First-principles data

The reaction AlCl2* + F* + HCl(g) → AlCl3* + HF(g) at the added Al atom (originally bonded to 5 F) on α-AlF₃(011̄2) with one extra AlF₃ formula unit (1.92 nm² cell) was studied in ωB97M-V//r2SCAN+rVV10 (remark: not checked against measurements; a state may be metastable), where its energy of reaction for ligand uptake equals 0.48 eV. Within HSE06-D3(BJ)//r2SCAN+rVV10, the reaction ZrCl3* + F* + SiCl4(g) → ZrCl4* + SiFCl3(g) at a top Zr atom (originally bonded to 6 F) on (100) face of β-ZrF₄ (1.54 nm² cell) (remark: not checked against measurements; a state may be metastable) is found to have an energy of reaction for ligand uptake of 0.24 eV. Within ωB97M-V//r2SCAN+rVV10, the reaction Cd* + F* + SiCl4(g) → CdCl* + SiFCl3(g) at a top Cd atom (originally bonded to 7 F) on CdF2(111) (1.50 nm² cell) (remark: not checked against measurements) is found to have an energy of reaction for ligand uptake of -1.29 eV. The reaction Zr(py)* + pyridine(g) → Zr(py)2* (py = pyridine) at a top Zr atom (originally bonded to 6 F) on (1̄11) face of β-ZrF₄ (1.80 nm² cell) was studied in rev-vdW-DF2//r2SCAN+rVV10 (remark: not checked against measurements; a state may be metastable), where its energy of reaction for ligand uptake equals -0.90 eV. The reaction Ni(dmae)* + Cl* + Hdmae(g) → Ni(dmae)2* + HCl(g) (dmae = 2-dimethylaminoethoxide) at a top Ni atom (originally bonded to 5 Cl) on NiCl2(10-14) (1.44 nm² cell) was studied in ωB97M-V//r2SCAN+rVV10 (remark: not checked against measurements), where its energy of reaction for ligand uptake equals -0.45 eV. Within HSE06-D3(BJ)//r2SCAN+rVV10, the reaction AlBr* + F* + HBr(g) → AlBr2* + HF(g) at a top Al atom (originally bonded to 3 F and 3 O) on (0001) surface of fluorinated α-Al₂O₃, 10.2 F atoms/nm² (in a rebuilt form of the surface, 1.37 nm² cell) (remark: not checked against measurements; the starting site has a lower form; the surface has many rebuilt forms, and lower ones may exist) is found to have an energy of reaction for ligand uptake of 0.14 eV. The reaction Sn(hfac)3* + F* + Hhfac(g) → Sn(hfac)4* + HF(g) at a top Sn atom (originally bonded to 6 F) on SnF₄(001) surface (1.65 nm² cell) was studied in rev-vdW-DF2//r2SCAN+rVV10 (remark: not checked against measurements; a state may be metastable; crowded by its periodic images), where its energy of reaction for ligand uptake equals 1.04 eV. The reaction InCl3* + en(g) → InCl3(en)* (en = ethylenediamine) at a top In atom (originally bonded to 5 O) on clean In₂O₃(111) slab with the bixbyite structure (1.78 nm² cell) was studied in HSE06-D3(BJ)//r2SCAN+rVV10 (remark: not checked against measurements; a state may be metastable; the last uptake includes an O atom's return to its site), where its energy of reaction for ligand uptake equals -2.37 eV. Within rev-vdW-DF2//r2SCAN+rVV10, the reaction Hf* + F* + Zn(C2H5)2(g) → Hf(C2H5)* + ZnF(C2H5)(g) at a top Hf atom (originally bonded to 5 F and 1 O) on amorphous HfO2 with 6.7 F per nm² (1.19 nm² cell) (remark: not checked against measurements; one patch of a glass that a learned potential made; the surface is metastable, as it has a lower form) is found to have an energy of reaction for ligand uptake of 1.02 eV. Within RPBE//r2SCAN+rVV10, the reaction Si* + F* + CH3OH(g) → Si(OCH3)* + HF(g) at a top Si atom (originally bonded to 3 N and 1 F) on β-phase Si₃N₄(0001) with surface densities of 6.0 nm⁻² for fluorine and 6.0 nm⁻² for NH (1.50 nm² cell) (remark: not checked against measurements) is found to have an energy of reaction for ligand uptake of 0.68 eV. Within HSE06-D3(BJ)//r2SCAN+rVV10, the reaction HfCl2* + F* + SiCl4(g) → HfCl3* + SiFCl3(g) at a top Hf atom (originally bonded to 6 F) on HfF₄ in the amorphous phase (1.39 nm² cell) (remark: not checked against measurements; a state may be metastable; one site of one small amorphous model) is found to have an energy of reaction for ligand uptake of -0.12 eV. Within HSE06-D3(BJ)//r2SCAN+rVV10, the reaction Si* + F* + HBr(g) → SiBr* + HF(g) at a top Si atom (originally bonded to 3 O and 1 F) on α-cristobalite SiO₂(101) slab with a surface concentration of 4.9 F atoms per nm² (1.63 nm² cell) (remark: not checked against measurements) is found to have an energy of reaction for ligand uptake of 0.45 eV. Within RPBE//r2SCAN+rVV10, the reaction In(NMe2)* + F* + HNMe2(g) → In(NMe2)2* + HF(g) at a top In atom (originally bonded to 6 F) on InF3(01-12) (1.17 nm² cell) (remark: not checked against measurements) is found to have an energy of reaction for ligand uptake of 1.59 eV. Within ωB97M-V//r2SCAN+rVV10, the reaction Ga* + F* + Al(CH3)3(g) → Ga(CH3)* + AlF(CH3)2(g) at a top Ga atom (originally bonded to 3 N and 3 F) on GaN(0001), with three F for every four top Ga atoms (1.40 nm² cell) (remark: not checked against measurements; the polar slab has an unscreened field) is found to have an energy of reaction for ligand uptake of -1.18 eV. Within ωB97M-V//r2SCAN+rVV10, the reaction Zr* + Hacnac(g) → Zr(acnac)* + H* (on O) (acnac = 4-iminopent-2-en-2-olate) at a top Zr atom (originally bonded to 6 O) on pristine monoclinic ZrO₂(1̄11) (1.33 nm² cell) (remark: not checked against measurements) is found to have an energy of reaction for ligand uptake of -2.55 eV. The reaction Y(hfac)* + F* + Hhfac(g) → Y(hfac)2* + HF(g) at a top Y atom (originally bonded to 8 F) on YF₃(010) surface (1.66 nm² cell) was studied in r2SCAN+rVV10 (remark: not checked against measurements; a state may be metastable), where its energy of reaction for ligand uptake equals -0.22 eV. Within rev-vdW-DF2//r2SCAN+rVV10, the reaction Cr(hfac)* + Hhfac(g) → Cr(hfac)2* + H* (on O) at a top Cr atom (originally bonded to 5 O) on clean Cr₂O₃(011̄2) surface (1.32 nm² cell) (remark: not checked against measurements; a state may be metastable; crowded by its periodic images) is found to have an energy of reaction for ligand uptake of -1.74 eV. The reaction Ga(NMe2)* + F* + Ga(NMe2)3(g) → Ga(NMe2)2* + GaF(NMe2)2(g) at a top Ga atom (originally bonded to 3 F and 2 O) on (010) surface of fluorinated β-Ga₂O₃, 11.6 F atoms/nm² (1.37 nm² cell) was studied in ωB97M-V//r2SCAN+rVV10 (remark: not checked against measurements; a state may be metastable; the surface is metastable, as it has a lower form), where its energy of reaction for ligand uptake equals -0.28 eV. The reaction AlH* + F* + H2(g) → AlH2* + HF(g) at a top Al atom (originally bonded to 4 F and 2 O) on AlOF in the amorphous phase (in a rebuilt form of the surface, 1.39 nm² cell) was studied in RPBE//r2SCAN+rVV10 (remark: not checked against measurements; a state may be metastable; one site of one small amorphous model), where its energy of reaction for ligand uptake equals 1.81 eV. Within RPBE//r2SCAN+rVV10, the reaction Zn* + F* + H2(g) → ZnH* + HF(g) at a top Zn atom (originally bonded to 5 F) on ZnF₂(110) surface (1.65 nm² cell) (remark: not checked against measurements; a state may be metastable) is found to have an energy of reaction for ligand uptake of 0.95 eV. Within r2SCAN+rVV10, the reaction CoCl2* + TMEDA(g) → CoCl2(TMEDA)* (TMEDA = tetramethylethylenediamine) at the added Co atom (originally bonded to 3 Co) on adatom on Co(0001) (1.31 nm² cell) (remark: not checked against measurements; a ligand lies nearer to the terrace than to the adatom; a state may be metastable) is found to have an energy of reaction for ligand uptake of -2.54 eV. Within RPBE//r2SCAN+rVV10, the reaction Li* + NH3(g) → Li(NH3)* at a top Li atom (originally bonded to 5 F) on LiF(100) (1.18 nm² cell) (remark: not checked against measurements) is found to have an energy of reaction for ligand uptake of -0.09 eV. Within HSE06-D3(BJ)//r2SCAN+rVV10, the reaction Ba(acac)* + F* + Sn(acac)2(g) → Ba(acac)2* + SnF(acac)(g) at a top Ba atom (originally bonded to 7 F) on BaF₂(111) surface (1.48 nm² cell) (remark: not checked against measurements) is found to have an energy of reaction for ligand uptake of -0.14 eV. The reaction Zn* + TMEDA(g) → Zn(TMEDA)* (TMEDA = tetramethylethylenediamine) at a top Zn atom (originally bonded to 4 F and 1 O) on fluorinated ZnO(101̄0) in the wurtzite structure, 11.9×10¹⁴ F/cm² (1.34 nm² cell) was studied in RPBE//r2SCAN+rVV10 (remark: not checked against measurements; a state may be metastable; the surface is metastable, as it has a lower form), where its energy of reaction for ligand uptake equals 0.12 eV.